LAK run on Mn4RhAu3Sb4 [P-43m] finished: density of states within about 0.4 eV of the Fermi level = 0.205 states/eV per atom, largest spin moment on one atom = 4.324 μB, energy of mixing from MnRhSb and MnAuSb in the F-43m structure = -56.19 meV/atom
vdW-DF-cx run on Mg2Pb3S4Se [R-3m], (11-20) slab, 8.0 Å thin film (remark: doubtful: the cells may differ in a second way, such as a distortion that only some of them made, so their differences needn't come from the stated change) finished: electron affinity = 3.2 eV
SevenNet-0+D3(BJ) (machine-learned potential) run on ZnAs2 [P21/c], Cd substituting for Zn (site 1 of 2), 1 in 16 (remark: doubtful: it relaxed to a cell whose proportions differ from the given one's by over 8%) finished: substitution energy = 0.3 eV
r2SCAN+rVV10 run on Ru3Co5Si8 [R3], neutral antisite Ru on the Co sublattice (Ru_Co) (next to 7 Si), 32-atom cell, chemical potentials of the pure elements (remark: doubtful: it includes the strain energy of another functional's geometry) finished: defect formation energy = -0.4 eV
rev-vdW-DF2 run on AgSCO3F3 [R-3], two-dimensional crystal, 1L finished: calculated band gap = 2.7 eV
r2SCAN run on PtPdNi3 [C2/m], neutral antisite Pd on the Ni sublattice (Pd_Ni) (next to 10 Ni and 2 Pt), 30-atom simulation cell finished: density of states within about 0.4 eV of the Fermi level = 1.010 states/eV per atom, spin polarisation near the Fermi level = -65.34 %, net spin moment of the cell = 18.29 μB, largest spin moment on one atom = 0.951 μB
HISS run on CeGaO3 [Pnma] finished: net moment = 0.2 μB/atom
PBEsol run on barium divanadate [C2/m] finished: energy of formation = -2.8 eV/atom